Q: What does PBEsol give for monoclinic YNb₂O₆(010) [No. 12] (3.8 Å slab)?
A: The specific surface energy is 0.75 J/m^2.

Q: What does HSE03 give for the (100) surface of Ca4Pd2N [I4/mmm] (9.3 Å film)?
A: The theoretical band gap E_g is 0.00 eV.